{"compound": "alpha-quartz SiO2", "space_group": "P3221", "system": "C on O's site next to P on Si's site, charge 0, spin 1/2, about C1 symmetry, nucleus: Si with 3 O at 1.62 to 1.63 Å and 1 C at 1.77 Å, 1.77 Å from the atom with the most spin", "method": "DD-PBE0 on HSE06 geometries", "net spin on the atom (in its Voronoi cell) [electrons]": 0.021}
{"compound": "4H-silicon carbide", "system": "Al replacing Si (Al_Si), 4H polytype, charge 0, spin 1/2, on the hexagonal site of Si, about C1 symmetry, nucleus: C with 4 Si at 1.88 to 1.90 Å, 3.01 Å from the atom with the most spin", "method": "HSE", "remark": "the cell is far too small for this state; sensitive to the k-mesh", "net spin on the atom (in its Voronoi cell) [electrons]": 0.057, "net s spin on the atom (in its PAW sphere) [electrons]": 0.002, "net p spin on the atom (in its PAW sphere) [electrons]": 0.036}
{"compound": "rutile TiO2", "space_group": "P42/mnm", "system": "W on Ti's site, charge +1, spin 1/2, about D2h symmetry, nucleus: Ti with 6 O at 1.94 to 2.00 Å, 3.6 Å from the atom with the most spin, mean of 4 alike", "method": "HSE", "net spin on the atom (in its Voronoi cell) [electrons]": 0.019, "net s spin on the atom (in its PAW sphere) [electrons]": 0.001, "net p spin on the atom (in its PAW sphere) [electrons]": 0.001, "net d spin on the atom (in its PAW sphere) [electrons]": 0.018}
{"compound": "silicon-I", "system": "Mn interstitial (Mn_i), charge +1, spin 2, about C3v symmetry, nucleus: Si with 4 Si at 2.34 to 2.35 Å, 4.81 Å from the atom with the most spin, mean of 3 alike", "method": "PBEsol on HSE06 geometries", "net spin on the atom (in its Voronoi cell) [electrons]": 0.024}
{"compound": "beta-Si3N4", "space_group": "P63/m", "system": "Al on Si's site next to a vacancy of N, charge +1, spin 1/2, on the N site with 3 Si at a mean 1.73 Å, about Cs symmetry, nucleus: Si with 3 N at 1.69 Å, with the most spin, mean of 2 alike", "method": "r²SCAN on HSE06 geometries", "remark": "this charge is never the stable one", "net spin on the atom (in its Voronoi cell) [electrons]": 0.264}
{"compound": "monoclinic HfO2", "space_group": "P21/c", "system": "interstitial Ti, charge +1, spin 1/2, about Ci symmetry, nucleus: Hf with 7 O at 2.05 to 2.24 Å, 2.96 Å from the atom with the most spin, mean of 2 alike", "method": "DD-PBE0 on HSE06 geometries", "net spin on the atom (in its Voronoi cell) [electrons]": 0.043}